Simulation summary

Nb3WB4 (space group Cm, No. 8) | HISS | average DOS within approximately ±0.2 eV of the Fermi level 0.206 states/eV per atom
Cd2HgZnSe3S (space group Pmm2) | GLLB-SC | electron band mass 0.08 m_0
half-Heusler HfPtGe | r2SCAN | electron band mass 0.99 m_0
Hf3Sn (space group Pm-3n) | mBEEF | formation enthalpy -0.3 eV per atom